Relaxed structures from a DFT study of a Ga vacancy near the interface of Al2O3 on Ga-terminated GaAs(001)

They can include metastable forms and reference structures, such as a clean host or a free molecule. Learned potentials proposed many of the starting structures, and made any amorphous part.

A periodic cell (Al56As48Ga55H2O95, charge -4, net moment 1 μB), relaxed in r2SCAN:
256
Lattice="11.3358 0 0 0 11.3358 0 -0.0466 0.1965 31.2178" pbc="T T T"
O 1.737 4.068 0.245
Ga 8.647 8.693 0.187
Ga 8.161 2.737 0.281
Ga 2.559 8.825 0.267
Ga 0.112 11.253 0.346
Ga 5.801 5.475 0.35
Ga 5.262 0.464 0.529
Ga 2.858 2.906 1.028
As 9.815 4.276 1.385
As 1.269 7.137 1.479
As 7.061 7.242 1.494
As 4.102 10.042 1.724
As 9.882 10.046 1.753
As 1.336 1.319 1.93
As 6.974 1.439 1.884
As 4.376 4.433 1.983
Ga 11.217 2.943 3.033
Ga 8.468 5.71 2.958
Ga 2.721 5.856 3.097
Ga 11.301 8.516 3.075
Ga 5.61 8.584 3.057
Ga 8.431 11.34 3.248
Ga 2.781 11.331 3.335
Ga 5.706 2.939 3.366
As 9.864 7.1 4.445
As 9.844 1.53 4.52
As 1.343 4.332 4.454
As 4.183 7.217 4.516
As 4.218 1.478 4.627
As 7.142 4.402 4.585
As 1.329 9.889 4.598
As 6.998 9.92 4.575
Ga 11.257 0.055 5.943
Ga 11.292 5.736 5.931
Ga 2.768 2.932 5.959
Ga 8.471 2.909 6.011
Ga 5.694 5.837 5.99
Ga 8.401 8.416 5.983
Ga 2.85 8.639 6.063
Ga 5.542 11.318 6.074
As 1.359 1.471 7.335
As 4.212 4.36 7.322
As 9.836 9.953 7.314
As 7.045 1.456 7.368
As 9.898 4.322 7.373
As 1.394 7.128 7.355
As 6.903 7.288 7.504
As 4.334 9.83 7.544
Ga 8.389 5.771 8.683
Ga 2.832 11.334 8.69
Ga 5.608 2.901 8.752
Ga 11.295 2.881 8.768
Ga 2.872 5.797 8.837
Ga 11.294 8.568 8.752
Ga 8.4 11.301 8.825
As 4.371 7.318 9.997
As 6.898 9.799 9.984
As 4.21 1.439 10.148
As 9.883 1.428 10.146
As 1.394 4.308 10.125
As 9.843 7.148 10.142
As 7.035 4.32 10.174
As 1.397 9.966 10.19
Ga 8.444 2.831 11.543
Ga 2.771 2.855 11.523
Ga 11.301 5.738 11.507
Ga 5.539 5.811 11.491
Ga 2.87 8.455 11.528
Ga 8.402 8.643 11.493
Ga 5.738 11.314 11.466
Ga 11.309 11.387 11.602
As 4.178 4.291 12.886
As 9.916 4.267 12.894
As 4.284 9.963 12.929
As 7.046 1.411 12.996
As 1.391 1.48 13.027
As 1.361 7.104 12.989
As 7.023 7.195 12.955
As 9.892 9.933 13.005
Ga 8.484 5.709 14.192
Ga 5.53 2.852 14.287
Ga 2.732 5.585 14.349
Ga 2.955 11.42 14.333
Ga -0.022 2.957 14.429
Ga 0.013 8.567 14.433
Ga 8.455 11.297 14.428
Ga 5.637 8.602 14.46
As 6.989 4.374 15.543
As 9.846 7.025 15.749
As 4.123 7.059 15.692
As 9.875 1.454 15.784
As 4.148 1.587 15.848
As 1.62 9.945 15.765
As 1.417 4.249 15.983
As 7.112 9.934 16.047
Ga 8.161 2.798 16.875
Ga 0.208 0.143 16.977
Ga 5.67 5.787 17.027
Ga 5.726 0.326 17.151
Ga 0.135 5.93 17.218
Ga 8.28 8.031 17.301
Ga 2.783 8.271 17.328
Ga 2.448 2.616 17.753
O 6.899 1.721 17.897
O 6.668 7.223 17.886
O 1.01 7.573 17.879
H 4.968 4.846 18.089
O 1.136 1.223 18.259
O 11.064 10.374 18.407
O 8.559 3.654 18.455
O 4.189 8.351 18.636
O 4.675 11.091 18.621
O 9.547 7.98 18.799
Al 11.263 8.68 18.777
O 11.105 5.085 18.861
O 2.646 3.889 19.262
Al 7.421 2.426 19.498
Al 5.897 7.724 19.489
O 2.051 9.973 19.463
Al 0.971 11.333 19.596
Al 9.848 3.898 19.682
Al 3.712 9.622 19.794
Al 5.156 0.582 20.036
Al 1.163 4.757 20.007
Al 4.315 3.772 20.117
O 6.246 3.76 20.1
O 6.85 0.689 20.316
O 5.179 6.247 20.287
O 7.444 7.005 20.312
O 8.992 2.32 20.356
O 0.163 3.183 20.368
O 1.968 6.449 20.354
Al 8.991 7.702 20.513
O 6.073 9.297 20.484
O 4.312 2.037 20.647
O 11.294 8.513 20.596
Al 6.961 5.355 20.749
O 10.829 11.293 20.774
O 8.907 4.953 20.851
O 1.77 0.94 21.065
Al 3.604 6.567 21.054
O 8.76 9.387 21.059
O 3.754 8.374 21.203
Al 7.337 10.481 21.206
O 4.195 10.888 21.184
Al 9.687 1.154 21.36
O 3.565 4.683 21.431
Al 0.675 7.062 21.418
O 0.211 5.333 21.588
Al 10.41 9.784 21.563
Al 0.851 2.299 21.686
Al 3.354 1.055 21.786
O 9.809 7.176 22.111
O 8.527 0.253 22.234
Al 4.995 9.266 22.193
Al 9.887 5.315 22.351
O 6.689 5.261 22.53
O 10.727 1.858 22.636
O 2.091 2.881 22.827
O 6.447 10.329 22.849
O 3.557 6.535 23.006
O 1.058 7.686 23.033
Al 3.074 4.507 23.107
O 5.993 7.889 23.079
O 6.647 2.155 23.264
O 8.983 3.893 23.306
O 10.751 9.714 23.304
Al 5.383 6.2 23.419
O 3.957 0.901 23.454
Al 7.189 3.851 23.494
O 3.702 9.436 23.607
Al 7.617 0.372 23.747
O 4.67 4.349 23.809
Al 10.618 7.625 23.799
Al 2.661 7.929 23.789
Al 9.803 2.503 23.999
O 10.625 5.834 24.003
Al 7.093 8.899 24.093
O 1.476 0.738 24.265
Al 5.306 1.693 24.281
Al 0.358 10.718 24.445
Al 3.058 10.922 24.463
Al 1.516 2.631 24.604
O 2.024 4.495 24.596
O 8.22 10.22 24.574
O 8.742 7.835 24.703
O 8.737 1.418 24.831
O 11.133 3.116 24.963
O 1.727 9.744 25.027
O 6.385 0.525 25.194
O 6.882 4.259 25.175
O 5.333 6.308 25.172
Al 10.888 4.844 25.383
O 2.323 7.23 25.491
Al 9.46 9.409 25.494
O 4.74 2.647 25.63
Al 5.084 4.467 25.574
O 10.996 8.182 25.558
O 6.103 8.995 25.657
O 10.593 10.801 25.808
O 3.953 11.415 25.946
Al 2.246 5.508 26.043
Al 1.306 8.503 26.223
O 9.416 5.172 26.328
Al 7.781 1.167 26.405
O 2.018 2.331 26.367
Al 5.885 7.379 26.404
Al 5.629 10.57 26.385
Al 8.982 7.139 26.506
Al 3.684 1.738 26.634
Al 7.662 4.601 26.735
O 3.727 4.893 26.701
O 0.62 5.268 26.748
O 7.37 6.55 26.884
O 7.912 2.793 27.036
O 8.881 8.95 27.102
Al 10.532 11.105 27.539
O 4.615 7.276 27.619
O 6.702 11.503 27.593
O 6.013 4.559 27.73
O 9.087 0.718 27.782
Al 0.852 2.321 27.767
O 2.061 9.044 27.752
O 4.796 9.879 27.856
O 0.693 0.576 28.006
O 10.663 3.184 27.986
O 9.968 6.954 27.995
Al 10.412 5.208 28.087
O 4.321 1.676 28.253
Al 4.462 5.586 28.292
Al 9.008 2.646 28.418
Al 3.714 8.57 28.392
O 10.995 9.725 28.508
O 8.581 4.536 28.684
Al 9.643 8.575 28.785
Al 4.764 11.315 28.831
Al 1.392 10.363 28.944
O 1.857 2.873 29.102
O 2.963 5.474 29.117
Al 7.669 11.462 29.221
Al 6.905 4.836 29.261
O 2.971 11.315 29.32
Al 3.103 1.742 29.573
O 0.07 5.346 29.59
O 5.636 5.988 29.731
O 8.41 9.851 29.706
Al 1.689 4.603 29.806
O 8.269 1.849 29.86
O 3.498 8.54 30.065
O 5.992 11.45 30.084
H 10.784 0.945 30.395
O 9.771 7.737 30.466
O 1.144 10.129 30.714
O 6.892 4.193 30.887
O 3.94 1.978 31.07
Ga 10.842 6.268 31.17

A periodic cell (Al56As48Ga55H2O95, charge -3), relaxed in r2SCAN:
256
Lattice="11.3358 0 0 0 11.3358 0 -0.0466 0.1965 31.2178" pbc="T T T"
O 1.779 4.107 0.23
Ga 8.66 8.692 0.194
Ga 8.167 2.739 0.301
Ga 2.568 8.827 0.269
Ga 0.119 11.258 0.346
Ga 5.798 5.494 0.371
Ga 5.263 0.469 0.527
Ga 2.87 2.921 1.016
As 9.821 4.284 1.401
As 1.273 7.147 1.494
As 7.066 7.258 1.511
As 4.101 10.053 1.731
As 9.887 10.056 1.759
As 1.34 1.34 1.923
As 6.969 1.442 1.897
As 4.377 4.44 2
Ga 11.222 2.954 3.044
Ga 8.47 5.723 2.97
Ga 2.721 5.864 3.111
Ga 11.301 8.528 3.087
Ga 5.61 8.6 3.069
Ga 8.431 11.346 3.256
Ga 2.776 11.352 3.336
Ga 5.704 2.948 3.381
As 9.841 1.541 4.53
As 1.34 4.346 4.473
As 9.861 7.116 4.464
As 4.18 7.233 4.53
As 4.208 1.494 4.647
As 7.14 4.416 4.598
As 1.325 9.911 4.608
As 6.993 9.935 4.593
Ga 11.288 5.751 5.946
Ga 11.25 0.071 5.955
Ga 8.468 2.923 6.019
Ga 2.757 2.951 5.983
Ga 5.691 5.853 5.999
Ga 8.393 8.431 6
Ga 2.846 8.662 6.07
Ga 5.532 11.334 6.088
As 4.204 4.387 7.345
As 9.824 9.975 7.336
As 1.341 1.49 7.364
As 7.035 1.477 7.382
As 9.891 4.336 7.391
As 1.387 7.154 7.371
As 6.897 7.299 7.524
As 4.324 9.849 7.564
Ga 8.385 5.785 8.695
Ga 2.821 11.354 8.703
Ga 5.598 2.922 8.763
Ga 11.273 2.898 8.796
Ga 11.282 8.588 8.764
Ga 8.382 11.323 8.841
Ga 2.867 5.834 8.854
As 4.354 7.362 10.046
As 6.875 9.825 10.009
As 1.389 4.332 10.137
As 4.2 1.461 10.166
As 9.846 1.453 10.19
As 7.018 4.342 10.196
As 9.829 7.17 10.159
As 1.381 9.989 10.212
Ga 2.766 2.884 11.53
Ga 5.538 5.841 11.509
Ga 11.294 5.76 11.508
Ga 8.383 8.665 11.502
Ga 5.718 11.341 11.491
Ga 8.396 2.856 11.588
Ga 2.845 8.502 11.573
Ga 11.29 11.403 11.616
As 4.166 4.323 12.907
As 9.895 4.302 12.898
As 1.382 1.511 13.032
As 1.336 7.121 13.018
As 7.004 7.234 12.984
As 4.264 10.025 12.992
As 9.871 9.95 13.022
As 6.984 1.433 13.069
Ga 8.485 5.758 14.2
Ga 2.905 0.137 14.39
Ga 5.495 2.929 14.357
Ga 11.271 2.959 14.398
Ga 2.747 5.639 14.362
Ga 8.438 11.307 14.447
Ga -0.019 8.578 14.451
Ga 5.593 8.61 14.498
As 7.015 4.409 15.559
As 9.883 1.461 15.786
As 9.832 7.04 15.802
As 4.088 7.082 15.777
As 1.607 9.947 15.768
As 1.344 4.298 15.939
As 4.111 1.644 15.972
As 7.091 9.948 16.065
Ga 8.224 2.851 16.872
Ga 0.237 0.168 16.964
Ga 5.676 5.78 17.037
Ga 5.785 0.37 17.186
Ga 0.139 5.961 17.288
Ga 8.233 8.037 17.326
Ga 2.75 8.355 17.42
Ga 2.371 2.717 17.572
O 6.966 1.764 17.894
O 6.668 7.175 17.945
O 0.963 7.638 17.879
H 5.049 4.761 18.077
O 1.256 1.261 18.198
O 11.121 10.425 18.427
O 8.688 3.672 18.452
O 4.254 8.383 18.629
O 4.752 11.172 18.661
O 9.494 8.005 18.843
Al 11.205 8.713 18.791
O 11.239 5.08 18.919
O 2.804 3.876 19.01
O 2.193 10.034 19.357
Al 7.532 2.432 19.488
Al 5.832 7.643 19.525
Al 1.067 11.349 19.574
Al 10.009 3.874 19.67
Al 3.861 9.728 19.75
Al 5.214 0.724 20.058
O 6.381 3.778 20.096
Al 4.388 4.008 20.06
Al 1.372 4.743 20.09
O 4.967 6.094 20.233
O 6.919 0.726 20.31
O 9.11 2.312 20.328
O 1.891 6.572 20.285
O 0.317 3.172 20.359
O 7.381 6.923 20.381
Al 8.924 7.699 20.543
O 6.103 9.282 20.461
O 4.364 2.184 20.643
O -0.006 8.582 20.588
Al 7.218 5.222 20.799
O 10.89 11.302 20.785
O 9.04 4.911 20.863
O 1.84 0.936 21.039
Al 3.484 6.68 21.024
O 8.763 9.373 21.108
O 3.811 8.438 21.151
Al 7.348 10.49 21.199
O 4.28 10.98 21.171
O 3.14 4.651 21.278
Al 9.733 1.141 21.37
Al 0.591 7.067 21.409
Al 10.432 9.8 21.572
Al 0.896 2.257 21.703
O 0.32 5.287 21.664
Al 3.411 1.147 21.778
O 9.896 7.138 22.048
O 8.559 0.254 22.234
Al 5.019 9.292 22.192
Al 9.992 5.27 22.387
O 6.757 5.228 22.527
O 10.76 1.861 22.64
O 6.47 10.337 22.841
O 2.13 2.813 22.856
O 3.538 6.556 22.914
Al 2.977 4.516 23.042
O 1.054 7.688 23.021
O 6.023 7.887 23.03
O 6.668 2.135 23.262
O 9.018 3.871 23.322
Al 5.387 6.201 23.323
O 10.758 9.707 23.313
O 3.98 0.876 23.438
Al 7.228 3.818 23.511
O 4.629 4.385 23.634
O 3.72 9.426 23.583
Al 7.649 0.361 23.754
Al 10.645 7.629 23.819
Al 2.652 7.935 23.786
Al 9.837 2.478 24.018
O 10.634 5.835 24.028
Al 7.116 8.887 24.076
O 1.488 0.716 24.284
Al 5.325 1.643 24.27
Al 3.075 10.914 24.444
Al 0.376 10.694 24.463
Al 1.538 2.613 24.626
O 2.027 4.489 24.585
O 8.237 10.206 24.572
O 8.769 7.824 24.676
O 8.757 1.405 24.839
O 11.153 3.108 24.976
O 1.756 9.71 25.006
O 5.298 6.305 25.078
O 6.409 0.517 25.201
O 6.821 4.233 25.164
Al 5.012 4.471 25.418
Al 10.875 4.831 25.41
O 4.675 2.66 25.527
O 2.333 7.211 25.477
Al 9.473 9.395 25.503
O 11.016 8.183 25.564
O 6.1 8.979 25.622
O 10.606 10.788 25.819
O 3.977 11.412 25.926
Al 2.248 5.493 26.048
Al 1.327 8.487 26.227
O 9.388 5.149 26.33
Al 5.852 7.355 26.34
Al 7.797 1.155 26.422
O 2.026 2.326 26.381
Al 5.643 10.55 26.382
Al 8.957 7.114 26.505
Al 3.697 1.739 26.612
O 3.763 4.884 26.65
Al 7.606 4.582 26.732
O 0.621 5.263 26.751
O 7.334 6.523 26.818
O 7.916 2.789 27.035
O 8.868 8.923 27.093
O 4.62 7.257 27.59
Al 10.542 11.1 27.552
O 6.707 11.488 27.597
O 2.076 9.035 27.749
O 9.092 0.711 27.786
Al 0.856 2.314 27.781
O 6.04 4.539 27.794
O 4.806 9.863 27.846
O 0.701 0.568 28.015
O 10.665 3.176 27.992
O 9.935 6.934 27.997
Al 10.387 5.192 28.117
O 4.339 1.674 28.228
Al 4.498 5.562 28.273
Al 9.006 2.65 28.431
Al 3.729 8.549 28.39
O 11.001 9.707 28.503
O 8.601 4.526 28.724
Al 9.641 8.564 28.786
Al 4.78 11.307 28.816
Al 1.407 10.356 28.944
O 2.967 5.462 29.044
O 1.866 2.869 29.107
Al 7.673 11.456 29.234
Al 6.925 4.845 29.306
O 2.99 11.315 29.308
Al 3.124 1.744 29.558
O 0.078 5.352 29.593
O 8.417 9.845 29.707
Al 1.705 4.612 29.785
O 5.641 6 29.751
O 8.267 1.845 29.869
O 3.497 8.532 30.062
O 5.994 11.446 30.085
H 10.783 0.943 30.393
O 9.779 7.733 30.47
O 1.156 10.136 30.714
O 6.904 4.21 30.93
O 3.952 1.987 31.06
Ga 10.856 6.268 31.18

A periodic cell (Al56As48Ga55H2O95, charge -2, net moment 1 μB), relaxed in r2SCAN:
256
Lattice="11.3358 0 0 0 11.3358 0 -0.0466 0.1965 31.2178" pbc="T T T"
O 1.762 4.083 0.237
Ga 8.67 8.686 0.184
Ga 8.172 2.732 0.288
Ga 2.576 8.815 0.258
Ga 0.135 11.249 0.339
Ga 5.802 5.488 0.357
Ga 5.27 0.46 0.515
Ga 2.872 2.903 1.007
As 9.826 4.276 1.399
As 1.275 7.136 1.486
As 7.069 7.254 1.505
As 4.104 10.046 1.724
As 9.902 10.047 1.755
As 1.347 1.327 1.931
As 6.975 1.439 1.89
As 4.38 4.426 1.988
Ga 11.227 2.949 3.035
Ga 8.472 5.72 2.954
Ga 5.612 8.597 3.048
Ga 2.714 5.841 3.086
Ga 11.31 8.518 3.079
Ga 8.451 11.355 3.236
Ga 2.789 11.339 3.334
Ga 5.71 2.939 3.372
As 9.851 1.542 4.535
As 1.34 4.336 4.476
As 9.864 7.11 4.458
As 4.179 7.212 4.501
As 7.144 4.412 4.59
As 1.332 9.909 4.612
As 7.012 9.934 4.564
As 4.21 1.485 4.654
Ga 11.281 5.744 5.941
Ga 11.253 0.068 5.962
Ga 2.76 2.948 5.989
Ga 8.473 2.93 6.015
Ga 5.669 5.835 5.972
Ga 8.411 8.451 5.976
Ga 2.819 8.582 6.039
Ga 5.616 11.357 6.055
As 4.192 4.396 7.348
As 9.816 9.986 7.339
As 1.35 1.482 7.375
As 7.047 1.497 7.396
As 9.873 4.355 7.397
As 1.364 7.143 7.383
As 6.883 7.309 7.464
As 4.252 9.921 7.474
Ga 8.36 5.813 8.736
Ga 5.586 2.938 8.762
Ga 11.263 2.908 8.814
Ga 11.265 8.6 8.765
Ga 2.801 11.377 8.814
Ga 2.854 5.838 8.865
Ga 8.381 11.334 8.855
As 4.324 7.392 10.036
As 6.845 9.848 9.997
As 1.371 4.349 10.145
As 4.206 1.494 10.199
As 9.833 1.471 10.199
As 6.993 4.361 10.202
As 9.81 7.198 10.171
As 1.353 9.986 10.239
Ga 11.277 5.776 11.525
Ga 5.524 5.875 11.521
Ga 8.348 8.686 11.517
Ga 5.713 11.351 11.52
Ga 11.27 0.091 11.64
Ga 2.747 2.919 11.559
Ga 8.382 2.875 11.604
Ga 2.828 8.508 11.605
As 9.877 4.321 12.906
As 4.147 4.367 12.923
As 1.369 1.533 13.04
As 1.316 7.134 13.032
As 6.973 7.261 13
As 4.248 10.037 13.003
As 9.845 9.969 13.025
As 6.973 1.455 13.078
Ga 8.463 5.778 14.207
Ga 2.89 0.154 14.4
Ga 5.479 2.954 14.362
Ga 11.259 2.982 14.412
Ga 2.75 5.692 14.407
Ga 5.544 8.614 14.539
Ga 11.291 8.594 14.46
Ga 8.422 11.324 14.463
As 6.985 4.441 15.56
As 9.86 1.489 15.791
As 9.82 7.049 15.806
As 1.574 9.973 15.76
As 1.341 4.312 15.943
As 4.013 7.164 15.86
As 4.108 1.654 15.971
As 7.074 9.959 16.068
Ga 8.207 2.889 16.871
Ga 0.216 0.193 16.958
Ga 5.625 5.808 17.032
Ga 5.793 0.394 17.194
Ga 0.143 5.975 17.296
Ga 8.203 8.035 17.321
Ga 2.372 2.724 17.575
Ga 2.673 8.523 17.586
O 6.971 1.783 17.889
O 0.915 7.665 17.895
O 6.667 7.156 17.95
H 5.035 4.758 18.065
O 1.272 1.248 18.187
O 11.149 10.417 18.423
O 8.693 3.689 18.45
O 4.303 8.389 18.646
O 4.779 11.208 18.677
Al 11.126 8.706 18.791
O 11.243 5.089 18.92
O 9.441 8.011 18.853
O 2.808 3.885 19
O 2.284 9.993 19.234
Al 7.541 2.441 19.486
Al 5.826 7.629 19.525
Al 1.107 11.306 19.54
Al 10.02 3.88 19.665
Al 3.967 9.747 19.767
Al 5.215 0.771 20.081
O 6.388 3.783 20.089
Al 4.387 4.042 20.055
Al 1.381 4.75 20.097
O 4.942 6.076 20.228
O 6.923 0.747 20.316
O 9.124 2.314 20.316
O 0.33 3.172 20.348
O 1.89 6.591 20.276
O 7.356 6.92 20.399
O 6.083 9.298 20.455
Al 8.896 7.696 20.562
O -0.012 8.595 20.58
O 4.358 2.219 20.667
Al 7.229 5.211 20.802
O 10.899 11.292 20.773
O 9.046 4.916 20.859
O 1.856 0.896 21.005
Al 3.475 6.696 21.028
O 8.748 9.373 21.114
O 3.814 8.452 21.163
Al 7.34 10.502 21.199
O 4.285 11.008 21.177
O 3.108 4.657 21.268
Al 9.74 1.134 21.353
Al 0.586 7.075 21.399
Al 10.42 9.803 21.577
Al 0.903 2.221 21.667
O 0.32 5.294 21.653
Al 3.401 1.177 21.801
O 9.894 7.14 22.047
O 8.569 0.252 22.229
Al 5.023 9.287 22.218
Al 9.999 5.267 22.384
O 6.765 5.218 22.527
O 10.773 1.85 22.623
O 2.16 2.762 22.821
O 6.475 10.336 22.843
O 3.548 6.554 22.91
Al 2.985 4.493 23.025
O 1.058 7.687 23.012
O 6.034 7.881 23.029
O 6.678 2.121 23.261
O 9.027 3.86 23.314
Al 5.393 6.194 23.318
O 10.759 9.698 23.315
O 3.988 0.863 23.451
Al 7.236 3.806 23.507
O 4.634 4.374 23.62
O 3.73 9.415 23.597
Al 7.66 0.353 23.753
Al 10.652 7.624 23.817
Al 2.656 7.925 23.784
Al 9.847 2.463 24.002
O 10.64 5.829 24.024
Al 7.131 8.873 24.079
O 1.493 0.698 24.278
Al 5.337 1.629 24.272
Al 0.381 10.678 24.466
Al 3.083 10.902 24.452
Al 1.545 2.586 24.61
O 2.035 4.455 24.561
O 8.247 10.196 24.57
O 8.773 7.814 24.678
O 8.767 1.397 24.838
O 11.162 3.092 24.962
O 1.762 9.697 25.011
O 5.303 6.292 25.074
O 6.421 0.505 25.206
O 6.824 4.219 25.159
Al 5.013 4.46 25.407
Al 10.873 4.813 25.4
O 4.684 2.651 25.523
O 2.332 7.192 25.467
Al 9.48 9.385 25.504
O 11.021 8.174 25.564
O 6.111 8.965 25.621
O 10.611 10.779 25.822
O 3.986 11.4 25.934
Al 2.25 5.47 26.023
Al 1.335 8.469 26.226
O 9.392 5.134 26.327
Al 5.857 7.341 26.338
Al 7.801 1.147 26.42
O 2.032 2.311 26.372
Al 5.65 10.534 26.378
Al 8.963 7.101 26.502
Al 3.706 1.732 26.609
O 3.763 4.871 26.642
Al 7.609 4.57 26.724
O 0.628 5.242 26.737
O 7.339 6.51 26.817
O 7.923 2.779 27.037
O 8.875 8.911 27.095
O 4.622 7.24 27.586
Al 10.546 11.088 27.553
O 6.702 11.483 27.604
O 2.086 9.018 27.75
O 9.091 0.694 27.793
Al 0.864 2.301 27.773
O 6.047 4.527 27.795
O 4.821 9.845 27.847
O 0.707 0.555 28.015
O 10.674 3.163 27.987
O 9.946 6.919 27.993
Al 10.398 5.177 28.107
O 4.35 1.671 28.225
Al 4.507 5.544 28.267
Al 9.014 2.643 28.43
Al 3.741 8.536 28.39
O 11.009 9.696 28.505
O 8.617 4.515 28.73
Al 9.653 8.549 28.778
Al 4.806 11.303 28.798
Al 1.42 10.346 28.933
O 1.87 2.848 29.108
O 2.999 5.419 29.074
Al 7.687 11.448 29.229
Al 6.941 4.843 29.3
O 3.009 11.298 29.299
Al 3.134 1.726 29.549
O 0.092 5.339 29.586
O 5.662 6.005 29.745
O 8.427 9.836 29.711
Al 1.713 4.587 29.789
O 8.28 1.839 29.873
O 3.509 8.504 30.065
O 6.005 11.439 30.086
H 10.794 0.946 30.402
O 9.785 7.719 30.469
O 1.17 10.13 30.71
O 6.912 4.208 30.928
O 3.951 1.971 31.06
Ga 10.863 6.253 31.164
